Relaxed structures from a DFT study of these cases:
- the reaction Si* + F* + CF3COOH(g) → Si(CF3COO)* + HF(g) at a top Si atom (originally bonded to 3 N and 1 F) on β-Si3N4(0001) with 6.0 F and 6.0 NH per nm²
- a top Si atom (originally bonded to 3 N and 1 F) carrying 1 CF3COO (the surface has 1 F fewer) on β-Si3N4(0001) with 6.0 F and 6.0 NH per nm²

They can include metastable forms and reference structures, such as a clean host or a free molecule. Learned potentials proposed many of the starting structures, and made any amorphous part.

A slab (C2F11H27N60O2Si45), relaxed in r2SCAN+rVV10 with the first 60 atoms held:
147
Lattice="13.1581 0 0 -6.5791 11.3953 0 0 0 27.5" pbc="T T F"
H 10.907 0.976 6
H 6.859 1.361 6
H 1.971 1.461 6
H 4.328 4.775 6
H 0.28 5.159 6
H 8.55 5.26 6
H -2.251 8.573 6
H 6.859 8.958 6
H 1.971 9.058 6
H 4.546 1.866 6.36
H -0.657 2.727 6.36
H 9.269 3.005 6.359
H -2.033 5.664 6.36
H 5.922 6.525 6.36
H 2.689 6.803 6.359
H 4.546 9.463 6.36
H -0.657 10.323 6.36
H -3.89 10.602 6.359
N 8.772 0 7.197
Si 10.487 0.212 7.197
Si 7.731 1.379 7.197
Si 1.52 2.207 7.197
N -0.203 2.392 7.197
N 4.609 2.426 7.197
N 8.752 2.779 7.197
N 2.193 3.798 7.197
Si 3.908 4.011 7.197
Si 1.152 5.177 7.197
Si 8.099 6.006 7.197
N -1.97 6.225 7.197
N 6.376 6.191 7.197
N 2.173 6.577 7.197
N -4.386 7.597 7.197
Si -2.672 7.809 7.197
Si 7.731 8.975 7.197
Si 1.52 9.804 7.197
N -0.203 9.989 7.197
N 4.609 10.023 7.197
N -4.406 10.375 7.197
N 4.386 0 8.649
N 10.985 1.02 8.649
N 1.97 1.372 8.649
N 6.783 1.406 8.649
Si 5.059 1.591 8.649
Si -1.152 2.42 8.649
Si 9.251 3.586 8.649
N -2.193 3.799 8.649
N 4.406 4.818 8.649
N 0.203 5.205 8.649
N 8.549 5.171 8.649
Si -1.52 5.389 8.649
Si 5.427 6.218 8.649
Si 2.672 7.384 8.649
N 4.386 7.597 8.649
N -2.173 8.617 8.649
N 1.97 8.969 8.649
N 6.782 9.003 8.649
Si 5.059 9.188 8.649
Si -1.152 10.017 8.649
Si -3.908 11.183 8.649
N 8.772 0 10.102
Si 10.488 0.202 10.092
Si 7.739 1.385 10.092
Si 1.509 2.209 10.092
N -0.218 2.386 10.105
N 4.62 2.416 10.104
N 8.754 2.794 10.103
N 2.192 3.797 10.106
Si 3.909 4.001 10.092
Si 1.159 5.184 10.093
Si 8.089 6.009 10.092
N -1.96 6.213 10.104
N 6.361 6.186 10.104
N 2.178 6.592 10.104
N -4.386 7.597 10.104
Si -2.669 7.799 10.092
Si 7.739 8.982 10.092
Si 1.51 9.808 10.092
N -0.218 9.985 10.104
N 4.62 10.013 10.103
N -4.403 10.392 10.102
N 10.948 1.028 11.535
N 1.996 1.396 11.541
N 6.793 1.372 11.536
N 4.369 4.83 11.534
N 0.213 5.171 11.537
N 8.572 5.195 11.536
N -2.207 8.623 11.536
N 1.996 8.997 11.535
N 6.792 8.971 11.535
Si 5.078 1.589 11.571
Si -1.167 2.407 11.569
Si 9.242 3.601 11.57
Si -1.504 5.387 11.571
Si 5.417 6.207 11.57
Si 2.666 7.402 11.569
Si 5.076 9.187 11.57
Si -1.16 10.001 11.571
Si -3.91 11.193 11.569
N 4.388 -0.001 11.674
N 10.963 3.799 11.669
N 4.387 7.599 11.671
N -0.147 2.355 12.943
N 4.614 2.505 12.943
N 8.688 2.743 12.945
N 6.437 6.151 12.945
N -1.967 6.297 12.946
N 2.11 6.547 12.945
N -0.14 9.948 12.946
N 4.613 10.098 12.945
N -4.458 10.324 12.938
Si 10.464 0.231 12.982
Si 7.727 1.35 12.982
Si 1.535 2.236 12.964
Si 3.888 4.033 12.979
Si 1.144 5.159 12.984
Si 8.124 6.011 12.983
Si -2.694 7.824 12.981
Si 7.727 8.94 12.979
Si 1.547 9.815 12.981
N 8.772 0 13.133
N 2.193 3.806 13.133
N 8.772 7.59 13.133
H 4.668 1.991 13.815
H -0.589 2.596 13.823
H 9.137 3.02 13.81
H -1.936 5.775 13.813
H 5.971 6.39 13.812
H 2.538 6.841 13.814
H 4.635 9.574 13.811
H -0.605 10.188 13.813
H -3.947 10.54 13.785
F 10.927 1.073 14.252
F 6.763 1.326 14.251
O 2.112 1.36 14.293
F 4.344 4.869 14.256
F 0.188 5.14 14.255
F 8.621 5.191 14.255
F -2.239 8.674 14.25
F 6.769 8.927 14.253
F 2.05 8.995 14.253
C 1.646 1.521 15.525
O 0.723 2.199 15.868
F -4.029 10.798 16.107
C 2.507 0.691 16.501
F 3.768 1.158 16.494
F 2.036 0.743 17.733

A slab (C2F11H27N60O2Si45), relaxed in r2SCAN+rVV10 with the first 60 atoms held:
147
Lattice="13.1581 0 0 -6.5791 11.3953 0 0 0 27.5" pbc="T T F"
H 10.907 0.976 6
H 6.859 1.361 6
H 1.971 1.461 6
H 4.328 4.775 6
H 0.28 5.159 6
H 8.55 5.26 6
H -2.251 8.573 6
H 6.859 8.958 6
H 1.971 9.058 6
H 4.546 1.866 6.36
H -0.657 2.727 6.36
H 9.269 3.005 6.359
H -2.033 5.664 6.36
H 5.922 6.525 6.36
H 2.689 6.803 6.359
H 4.546 9.463 6.36
H -0.657 10.323 6.36
H -3.89 10.602 6.359
N 8.772 0 7.197
Si 10.487 0.212 7.197
Si 7.731 1.379 7.197
Si 1.52 2.207 7.197
N -0.203 2.392 7.197
N 4.609 2.426 7.197
N 8.752 2.779 7.197
N 2.193 3.798 7.197
Si 3.908 4.011 7.197
Si 1.152 5.177 7.197
Si 8.099 6.006 7.197
N -1.97 6.225 7.197
N 6.376 6.191 7.197
N 2.173 6.577 7.197
N -4.386 7.597 7.197
Si -2.672 7.809 7.197
Si 7.731 8.975 7.197
Si 1.52 9.804 7.197
N -0.203 9.989 7.197
N 4.609 10.023 7.197
N -4.406 10.375 7.197
N 4.386 0 8.649
N 10.985 1.02 8.649
N 1.97 1.372 8.649
N 6.783 1.406 8.649
Si 5.059 1.591 8.649
Si -1.152 2.42 8.649
Si 9.251 3.586 8.649
N -2.193 3.799 8.649
N 4.406 4.818 8.649
N 0.203 5.205 8.649
N 8.549 5.171 8.649
Si -1.52 5.389 8.649
Si 5.427 6.218 8.649
Si 2.672 7.384 8.649
N 4.386 7.597 8.649
N -2.173 8.617 8.649
N 1.97 8.969 8.649
N 6.782 9.003 8.649
Si 5.059 9.188 8.649
Si -1.152 10.017 8.649
Si -3.908 11.183 8.649
N 8.773 -0.001 10.102
Si 10.489 0.202 10.092
Si 7.739 1.384 10.091
Si 1.511 2.208 10.096
N -0.217 2.384 10.103
N 4.617 2.414 10.105
N 8.755 2.793 10.103
N 2.192 3.796 10.106
Si 3.909 4.002 10.093
Si 1.16 5.183 10.092
Si 8.088 6.01 10.092
N -1.958 6.215 10.103
N 6.36 6.187 10.104
N 2.175 6.592 10.103
N -4.386 7.598 10.104
Si -2.669 7.799 10.092
Si 7.739 8.983 10.092
Si 1.511 9.807 10.092
N -0.217 9.983 10.103
N 4.622 10.013 10.104
N -4.404 10.394 10.102
N 10.948 1.03 11.535
N 6.795 1.366 11.535
N 4.361 4.833 11.534
N 0.213 5.171 11.535
N 8.573 5.196 11.534
N -2.204 8.622 11.536
N 1.997 8.996 11.535
N 6.793 8.972 11.536
N 1.993 1.394 11.551
Si 5.08 1.59 11.571
Si -1.168 2.41 11.564
Si 9.241 3.602 11.568
Si -1.503 5.388 11.569
Si 5.415 6.204 11.57
Si 2.665 7.4 11.57
Si 5.076 9.186 11.571
Si -1.159 10.001 11.571
Si -3.908 11.192 11.57
N 4.389 -0.001 11.673
N 10.962 3.8 11.667
N 4.386 7.598 11.673
N -0.147 2.369 12.936
N 4.623 2.51 12.939
N 8.686 2.743 12.943
N 6.439 6.151 12.942
N -1.964 6.296 12.946
N 2.104 6.547 12.945
N -0.137 9.948 12.946
N 4.615 10.099 12.946
N -4.448 10.316 12.935
Si 10.467 0.231 12.981
Si 7.73 1.347 12.979
Si 1.537 2.235 12.98
Si 3.89 4.035 12.989
Si 1.145 5.153 12.981
Si 8.124 6.011 12.981
Si -2.693 7.823 12.98
Si 7.728 8.938 12.979
Si 1.55 9.813 12.982
N 8.775 -0.001 13.134
N 2.194 3.803 13.133
N 8.774 7.589 13.135
H 4.8 2.071 13.834
H -0.62 2.582 13.805
H 9.112 3.039 13.813
H -1.943 5.771 13.811
H 5.97 6.371 13.812
H 2.552 6.823 13.81
H 4.653 9.581 13.815
H -0.605 10.175 13.815
H -3.922 10.502 13.78
F 4.349 4.909 14.236
F -2.236 8.673 14.249
F 10.93 1.076 14.252
F 6.766 1.326 14.251
F 0.189 5.122 14.256
F 8.623 5.188 14.252
F 6.769 8.925 14.252
F 2.05 8.995 14.254
O 1.899 1.334 14.356
C 2.616 1.56 15.445
O 3.423 2.422 15.64
F -3.781 10.673 16.003
C 2.322 0.452 16.483
F 1.012 0.309 16.691
F 2.919 0.701 17.636

A slab (C2F11H27N60O2Si45), relaxed in r2SCAN+rVV10 with the first 60 atoms held:
147
Lattice="13.1581 0 0 -6.5791 11.3953 0 0 0 27.5" pbc="T T F"
H 10.907 0.976 6
H 6.859 1.361 6
H 1.971 1.461 6
H 4.328 4.775 6
H 0.28 5.159 6
H 8.55 5.26 6
H -2.251 8.573 6
H 6.859 8.958 6
H 1.971 9.058 6
H 4.546 1.866 6.36
H -0.657 2.727 6.36
H 9.269 3.005 6.359
H -2.033 5.664 6.36
H 5.922 6.525 6.36
H 2.689 6.803 6.359
H 4.546 9.463 6.36
H -0.657 10.323 6.36
H -3.89 10.602 6.359
N 8.772 0 7.197
Si 10.487 0.212 7.197
Si 7.731 1.379 7.197
Si 1.52 2.207 7.197
N -0.203 2.392 7.197
N 4.609 2.426 7.197
N 8.752 2.779 7.197
N 2.193 3.798 7.197
Si 3.908 4.011 7.197
Si 1.152 5.177 7.197
Si 8.099 6.006 7.197
N -1.97 6.225 7.197
N 6.376 6.191 7.197
N 2.173 6.577 7.197
N -4.386 7.597 7.197
Si -2.672 7.809 7.197
Si 7.731 8.975 7.197
Si 1.52 9.804 7.197
N -0.203 9.989 7.197
N 4.609 10.023 7.197
N -4.406 10.375 7.197
N 4.386 0 8.649
N 10.985 1.02 8.649
N 1.97 1.372 8.649
N 6.783 1.406 8.649
Si 5.059 1.591 8.649
Si -1.152 2.42 8.649
Si 9.251 3.586 8.649
N -2.193 3.799 8.649
N 4.406 4.818 8.649
N 0.203 5.205 8.649
N 8.549 5.171 8.649
Si -1.52 5.389 8.649
Si 5.427 6.218 8.649
Si 2.672 7.384 8.649
N 4.386 7.597 8.649
N -2.173 8.617 8.649
N 1.97 8.969 8.649
N 6.782 9.003 8.649
Si 5.059 9.188 8.649
Si -1.152 10.017 8.649
Si -3.908 11.183 8.649
N 8.772 -0.001 10.102
Si 10.488 0.202 10.091
Si 7.738 1.384 10.092
Si 1.509 2.209 10.093
N -0.218 2.388 10.103
N 4.621 2.415 10.105
N 8.754 2.794 10.103
N 2.193 3.796 10.109
Si 3.91 4 10.092
Si 1.16 5.183 10.093
Si 8.089 6.01 10.092
N -1.958 6.215 10.104
N 6.361 6.186 10.104
N 2.177 6.591 10.104
N -4.386 7.598 10.104
Si -2.669 7.799 10.092
Si 7.739 8.983 10.092
Si 1.51 9.808 10.092
N -0.218 9.985 10.103
N 4.621 10.013 10.104
N -4.402 10.392 10.103
N 10.948 1.03 11.534
N 1.989 1.393 11.544
N 6.795 1.368 11.535
N 4.365 4.833 11.533
N 0.215 5.169 11.537
N 8.572 5.198 11.535
N -2.206 8.624 11.536
N 1.995 8.995 11.535
N 6.793 8.973 11.536
Si 5.08 1.592 11.575
Si -1.17 2.41 11.563
Si 9.241 3.602 11.569
Si -1.502 5.388 11.57
Si 5.416 6.207 11.57
Si 2.666 7.401 11.57
Si 5.076 9.188 11.571
Si -1.159 10.003 11.571
Si -3.909 11.194 11.57
N 4.388 0 11.674
N 10.961 3.802 11.666
N 4.387 7.599 11.672
N -0.149 2.366 12.934
N 4.622 2.508 12.943
N 8.687 2.744 12.944
N 6.438 6.152 12.944
N -1.964 6.298 12.946
N 2.11 6.542 12.944
N -0.138 9.95 12.946
N 4.615 10.1 12.945
N -4.458 10.328 12.942
Si 10.466 0.233 12.981
Si 7.727 1.35 12.982
Si 1.533 2.226 12.973
Si 3.894 4.031 12.981
Si 1.147 5.152 12.984
Si 8.124 6.013 12.982
Si -2.693 7.825 12.979
Si 7.727 8.941 12.98
Si 1.549 9.815 12.982
N 8.775 0.001 13.132
N 2.196 3.797 13.149
N -4.385 7.593 13.133
H 4.67 2.017 13.831
H -0.614 2.585 13.807
H 9.113 3.04 13.814
H -1.939 5.774 13.812
H 5.969 6.379 13.813
H 2.55 6.827 13.811
H 4.648 9.581 13.813
H -0.6 10.209 13.81
H -3.939 10.541 13.784
F 4.343 4.885 14.249
F 10.932 1.075 14.252
F 6.768 1.325 14.252
O 1.992 1.361 14.329
F 0.19 5.132 14.257
F 8.624 5.193 14.253
F -2.239 8.675 14.25
F 6.769 8.924 14.253
F 2.051 8.994 14.252
C 2.477 1.759 15.501
O 3.63 1.935 15.759
F 0.411 2.745 16.086
C 1.35 1.898 16.549
F 0.769 0.71 16.757
F 1.808 2.361 17.7
